Calculated properties

* an O vacancy in amorphous InGaZnO4 of low density (4.75 g/cm³), 31 sampled sites that can trap electrons, Fermi level at the conduction band minimum: DD-PBE0 (remark: a learned potential made the glass; not checked against measurements) percentage of sites favoring the 0 charge state energetically 100 %